When NaSnS2 (R-3m, no. 166) (r2SCAN structure) is calculated with HSE06 + Boltzmann transport with a constant mean free path (remark: not checked against measurements; the lattice has imaginary phonons at 295 K in one or more functionals), the transverse orbital magnetoresistance Δρ/ρ (averaged over three axes, with field times mean free path at 100 T nm) is 0.30 %, the transverse orbital magnetoresistance Δρ/ρ (averaged over three axes, with field times mean free path at 1000 T nm) is 19 %, the longitudinal orbital magnetoresistance Δρ/ρ (averaged over three axes, with field times mean free path at 100 T nm) is 0.23 % and the longitudinal orbital magnetoresistance Δρ/ρ (averaged over three axes, with field times mean free path at 1000 T nm) is 12 %.
When the step c-[CH2CH2CH2CH2CH2CH2CH2CH2](ad) → c-[CH2CH2CH2CH2CH2CH2CH2CH](ad) + H(ad) on the Si-terminated (011) facet of IrSi (b < a < c) is calculated with RPBE//rev-vdW-DF2 (remark: the reactant is unbound in this method, so this means little), the activation barrier from the adsorbed reactant is 1.03 eV.
When an O atom (neighbours Zn at 1.95 Å (which has 4 O), In at 2.08 Å (4 O), In at 2.20 Å (6 O), Zn at 2.22 Å (5 O); 2.69 Å from the defect) at an O vacancy holding one H (charge +1; as H on metal; the missing O was bonded to 1 In and 3 Zn; nearest metals In at 2.0 Å, Zn at 2.1 Å, Zn at 2.2 Å, Zn at 2.7 Å and Zn at 3.2 Å) in amorphous In-Ga-Zn oxide (In:Ga:Zn = 3:1:1) is calculated with HSE06 on r²SCAN geometries (remark: such values missed their lab check; a learned potential made the glass), the quadrupole coupling C_Q of ¹⁷O is 5.23 MHz and the field-gradient asymmetry η is 0.25.
We ran rev-vdW-DF2 on Bernal-stacked bilayer BN in the parallel Ab Bc configuration (under a vertical pressure of 8 GPa, sites lettered from the bottom, anions in capitals) (remark: not checked against measurements) and found that its valence band maximum relative to the vacuum above is -5.794 eV and its conduction band minimum relative to the vacuum above is -1.496 eV.
We ran r²SCAN ΔSCF on an O atom (neighbours Zn at 1.98 Å (which has 4 O), Zn at 2.00 Å (4 O), Zn at 2.06 Å (4 O), Zn at 2.09 Å (4 O)) in indium zinc oxide (amorphous, 1 In per 3 Zn) (defect-free, quenched sample 1) (remark: not checked against measurements; a learned potential made the glass) and found that its core-level O 1s binding-energy shift (relative to its element's mean in the defect-free film) is -0.08 eV.
We ran r²SCAN+rVV10 on the band of the rock of NH2 bonded to Si (4 modes per cell) at the reacting site before the step N-H* + MoO2Cl2 → N-MoO2Cl* + HCl on Si(100)-2×1 saturated with one NH2 and one H per dimer (NH2 groups aligned on one side of the row) (1.2 nm² cell) and found that its harmonic wavenumber of the band's lowest mode is 851 cm-1 and its harmonic wavenumber of the band's highest mode is 865 cm-1.
We ran transition-state theory on HSE06-D3(BJ)//r²SCAN+rVV10 on the reaction [C3H7O]* + MoO2Cl2 → Cl* + [C3H7O]MoO2Cl at a full inhibitor layer of isopropanol (bound by iPrOH + OH* → C3H7O* + H2O; 3.6 per nm²) on amorphous Al2O3 surface bearing 7.2 OH groups per nm² (1.11 nm² cell, gas at 10 Pa) (remark: not checked against measurements; from a constrained structure, not a true saddle; one patch of a glass that a learned potential made; the constraint may raise the top; the slab has a lower form; the true top may be higher; with estimated vibrations) and found that its log10 of the net rate per site in s⁻¹, ignoring competing reactions (250 °C) is -1.4, its log10 of the net rate per site in s⁻¹, ignoring competing reactions (400 °C) is -1.4 and its log10 of the net rate per site in s⁻¹, ignoring competing reactions (550 °C) is -1.4.
When the gas-phase reaction BH2(NiPr2) → BH + HNiPr2 is calculated with CCSD(T)//PBE0-D3(BJ) (remark: not checked against measurements), the reaction enthalpy at 298 K is 483.0 kJ/mol.
We ran scalar-relativistic r²SCAN on a pair of neutral H and Sn atoms in vacuum (lowest electronic state found, head-on collision, by centre-of-mass energy) (remark: not checked against measurements) and found that its distance of closest approach (at 1 eV) is 1.234 Å, its distance of closest approach (at 3 eV) is 1.151 Å, its distance of closest approach (at 10 eV) is 0.982 Å, its distance of closest approach (at 30 eV) is 0.766 Å, its distance of closest approach (at 100 eV) is 0.527 Å and its distance of closest approach (at 300 eV) is 0.3547 Å.
We ran ωB97M-V/C-PCM//B3LYP-D4 on Si–N bond rupture in the Si(NHSiH3)(OSiH3)(OH)-NHSiH3 cluster model of silicon oxynitride on acid hydrolysis by H3O⁺ in aqueous medium (3 further explicit waters, etchant at 1 mol/L, associative path) (remark: this method missed its lab check) and found that its Gibbs energy of the product complex relative to the separated reactants (25 °C) is -32.7 kJ/mol.
We ran RPBE on r²SCAN geometries on the Sc vacancy at the (111) superlattice intrinsic stacking fault (SISF) in Al3Sc (Pm-3m, no. 221) (with a shift of 1/3[-1-12]) (remark: not checked against measurements) and found that its segregation energy (on the site nearest the fault plane, negative if bound) is -0.287 eV.
We ran rev-vdW-DF2 on the surface reaction Mo(PF2)(PF3)_ads → Mo(PF2)_ads + PF3_ads over Mo(110) (remark: this method missed its lab check; no saddle was found on the path) and found that its energy of the proposed path's top above the adsorbed reactant is 0.47 eV.
We ran PBEsol ΔSCF on r²SCAN+rVV10 geometries on a Cl atom (in Cl3Nb; bonded to Nb; Cl-Nb 2.33 Å) of reacted NbCl5 (split into Cl3Nb (on Al and Ru) and 2 × Cl (on Al and Ru)) on bare, unpassivated (110) RuAl (coverage 1.00 per nm²) (remark: not checked against measurements; other products may be lower) and found that its core-level Cl 2p3/2 binding-energy shift (relative to Cl bonded to Nb in gaseous NbCl5, the mean over its unlike such atoms, after adding the adsorbate-free surface's work function) is -2.32 eV.
When the Mn interstitial in CoSi2 (Fm-3m, no. 225) is calculated with DFT (r2SCAN) (remark: not checked against measurements), the solution energy (against bulk Mn) is -0.66 eV.
When a Sb dopant on a N site in β-Si3N4 (P63/m, no. 176) (on the N site with 3 Si neighbours at a mean 1.74 Å, net spin 1 μB at charge -3 and 0 μB at charge -4) is calculated with DFT (r2SCAN) (remark: it has rearranged away from the named sites; one charge is never the lowest (negative U); an unsure charge correction; this method missed its lab check), the transition level above valence band (-3/-4) is 4.46 eV and the transition level below conduction band (-3/-4) is 0.52 eV.
When a Ga atom (bonded to 4 O at 1.85 to 1.88 Å) in gallium zinc oxide (amorphous, 5 Ga per 1 Zn) (defect-free, quenched sample 2) is calculated with DFT (r2SCAN) (remark: such values missed their lab check; a learned potential made the glass), the quadrupole coupling C_Q of ⁷¹Ga is 14.6 MHz and the field-gradient asymmetry η is 0.79.
We ran r²SCAN-D4//PBE0-D3(BJ) on the gas-phase reaction Al(C2H5)2I → Al(C2H5) + CH3CH2I (remark: not checked against measurements) and found that its reaction enthalpy at 298 K is 318.5 kJ/mol.
When the reaction O-[C3H9Si]* + HfCp2Me2 → O-Hf(C5H5)2Me* + [C3H9Si]Me (HfCp2Me2 = bis(cyclopentadienyl)dimethylhafnium) at a full inhibitor layer of (dimethylamino)trimethylsilane (bound by SiMe3(NMe2) + H* → SiC3H9* + C2H7N; 2.8 per nm²), less one molecule per cell, on amorphous SiO2 surface bearing 4.1 OH groups per nm² (1.45 nm² cell) is calculated with r²SCAN+rVV10 (remark: not checked against measurements; one patch of a glass that a learned potential made; the slab has a lower form), the reaction energy (from the separated reactants to the adsorbed products) is -0.20 eV.
We ran DFT (r2SCAN) on a Sb dopant on a N site in wurtzite GaN (net spin 1 μB at charge +1 and 0 μB at charge 0) (remark: this method missed its lab check) and found that its transition level above valence band (+1/0) is 0.56 eV and its transition level below conduction band (+1/0) is 1.81 eV.
When the aqueous reaction Si(NH2)3(N(CH3)(SiH3)) + H3PO4 → SiH3(NHCH3) + Si(NH2)3(OP(O)(OH)2) (undissociated molecules at 1 mol/L in pure water, no explicit solvent) is calculated with r²SCAN-D4/SMD//B3LYP-D4 (remark: checked against only a few measurements), the Gibbs energy of reaction at 25 °C is -90.1 kJ/mol.
We ran ωB97X-D3(BJ) on gaseous GeCl4 and found that its dipole moment is 0.00 D.
We ran r²SCAN on r²SCAN+rVV10 geometries on an F atom (bonded to Al of the surface) of reacted SiF4 (split into F3Si (on Al and N) and F (on Al)) on bare, unpassivated (10-10) AlN (coverage 1.08 per nm²) (remark: other products may be lower) and found that its Bader charge of F (ground state) is -0.86 e, its Bader charge of F (with the core hole, counting its charge) is -0.03 e and its adsorbate's gain of Bader electrons with the core hole (which overstates the charge transfer) is 0.15.
We ran HSE06 on r²SCAN+rVV10 geometries on a polar o-phase (Pca21) HfO2 (011) film with 4 layers of metal ions and vacuum on both sides (polar axis c, 1×2 cell, with 1 × (O²⁻ added on the positive face and O²⁻ taken off on the negative face) per 74 Å² cell, faces named by its polarization as cut) (remark: not checked against measurements) and found that its energy of the crystal that it was cut from relative to the bulk monoclinic (P21/c) phase is 72.4 meV per cation.
We ran DD-PBE0 on substitutional F at the O site in amorphous InGaZnO4 (at an O site originally bonded to Zn at 1.91 Å, In at 2.16 Å, In at 2.16 Å, In at 2.29 Å, Fermi level at the conduction band minimum, against ½F2 and ½O2) (remark: a learned potential made the glass; not checked against measurements; one site in one model) and found that its formation energy (charge +1) is -0.34 eV.